DFT results

At the CCSD(T)//ωB97X-D3(BJ) level, the gas-phase ion-pair formation e⁻ + EtNH2 → CH2NH2⁺ + CH3⁻ + e⁻ (parent molecule: ethylamine) (remark: not checked against measurements) shows a thermochemical threshold energy at 0 K of 9.65 eV.

According to PBE0-D4//rev-vdW-DF2, the sublimation Ga2(NHtBu)2H4(s) → Ga2(NHtBu)2H4(g) (molecular crystal, space group Pccn, 4 formula units per primitive cell) (remark: the same calculation in rev-vdW-DF2 missed its lab check on differences between like compounds) has a static sublimation energy (no vibrations) of 95.2 kJ/mol, a sublimation enthalpy at 298 K (estimated as the static energy minus 2RT) of 90.2 kJ/mol and a D4 dispersion part of the static sublimation energy of 89.0 kJ/mol.

According to r2SCAN with semicore states, an O atom (bonded to 1 In and 3 Zn at 1.93 to 2.20 Å) in amorphous In-Ga-Zn oxide (In:Ga:Zn = 5:1:6) (defect-free, quenched sample 2) (remark: such values missed their lab check; a learned potential made the glass) has a quadrupole coupling C_Q of ¹⁷O of -2.30 MHz.

According to transition-state theory on optB88-vdW//r2SCAN+rVV10, the reaction C2H5O* → C2H4 + O* + H* at a full inhibitor layer of ethanol (bound by EtOH + OH* → C2H5O* + H2O; 4.7 per nm²) on amorphous Ta2O5 with 4.7 OH/nm² (cell footprint 1.27 nm²) (remark: r2SCAN+rVV10 missed its lab check on layers' densities and losses; one patch of a glass that a learned potential made; the loss may only thin the layer; the slab has a lower form) has a log10 of the net rate per site in s⁻¹, ignoring competing reactions (150 °C) of -9.1, a log10 of the net rate per site in s⁻¹, ignoring competing reactions (250 °C) of -4.9, a log10 of the net rate per site in s⁻¹, ignoring competing reactions (350 °C) of -2.1 and a log10 of the net rate per site in s⁻¹, ignoring competing reactions (450 °C) of 0.0.

At the DFT (r2SCAN) level, a Zn atom (bonded to 4 O; 3.20 Å from the defect) at an O vacancy holding one H (charge +1; as H on metal; the missing O was bonded to 2 In and 1 Ga; nearest metals Ga at 1.8 Å, In at 2.0 Å, In at 2.4 Å, Zn at 3.2 Å and Zn at 3.3 Å) in melt-quenched amorphous InGaZnO4 (quench rate 3 K/ps) (remark: not checked against measurements; a learned potential made the glass; without the cell's charged background, about 0.2 eV higher per unit of positive charge; with the core hole its sign may differ) shows an initial-state Zn 1s binding-energy shift (relative to its element's mean in the defect-free film) of 0.07 eV and an initial-state Zn 1s binding-energy shift (relative to the same atom without the defect) of 0.01 eV.

At the LAK ΔSCF on r2SCAN geometries level, an O atom (neighbours Zn at 2.00 Å (which has 4 O), Zn at 2.00 Å (4 O), Ga at 2.09 Å (5 O), In at 2.16 Å (6 O)) in amorphous InGaZnO_x (In/Ga/Zn molar ratio 3/1/2) (quenched structure 1, no defects) (remark: not checked against measurements; a learned potential made the glass) shows a core-level O 1s binding-energy shift (relative to its element's mean in the defect-free film) of -0.19 eV.

According to PBE0-D3(BJ)//ωB97X-D3(BJ), the gas-phase dissociative electron attachment e⁻ + BEt2Cl → BEtCl⁻ + C2H5 (remark: not checked against measurements) has a thermochemical threshold energy at 0 K of 3.66 eV.

According to r2SCAN on HSE06 geometries, the vacancy–Ge complex (V_O–Ge_Si) in α-quartz SiO2 (charge +1, spin 1/2, about C1 symmetry, nucleus: Si with 4 O at 1.58 to 1.81 Å, part of the defect, 4.37 Å from the atom with the most spin) (remark: this charge is never the stable one; the isotropic part lacks core polarization) has an isotropic ²⁹Si hyperfine coupling a of 0.11 MHz and an axial ²⁹Si hyperfine coupling b (A∥ = a + 2b) of -0.26 MHz.

At the rev-vdW-DF2 level, the CCHC(C)O + O → CCC(C)O + OH reaction with all species adsorbed on Mo(321) (remark: this method missed its lab check) shows an activation barrier from the separately adsorbed reactants of 1.88 eV.

At the ωB97X-D3(BJ) level, gaseous PbMe (name: methyllead) shows a Pb-C distance of 2.267 Å.

At the HSE06+rVV10 on r2SCAN+rVV10 geometries level, single Sb atom on free-standing ML 1T-PtS2 with a top-bottom S vacancy pair at the shortest possible separation (remark: the same calculation in r2SCAN+rVV10 missed its lab check; may not be converged; the empty opening is metastable) shows a binding energy (at its deepest site, against the free atom, positive if bound) of 4.21 eV, an energy relative to the free atom (at the transition state for passing through) of -2.48 eV, an energy relative to an adatom on the pristine sheet (at its deepest site) of -3.12 eV and an energy relative to an adatom on the pristine sheet (at the transition state for passing through) of -1.39 eV.

According to rev-vdW-DF2, the band of the Ge-H stretch of GeH bonded to three Si (one mode per cell) at the reacting site after the step SiH3CH3(g) → SiH2CH3* + H* (at neighbouring atoms of two dimers in one row (bare Ge and bare Ge)) on clean 2×1-reconstructed Si(001) surface (cell covering 2.4 square nanometres) (remark: not checked against measurements; the product may have lower forms) has an infrared intensity (per cell, field normal to the surface) of 17 km/mol.